Crystal  System  Functional  Remark  Stable charge across the gap of monolayer MoS2 [e]
V_O near the a-HfO2/1L-MoS2 interface  1.1 Å deep in the a-HfO2 layer measured from interface 1, bonded to 2 Hf  TASK  one site in one model; shallow levels aren't counted; the defect moves or rebonds away from this site; a lower structure may be missing  2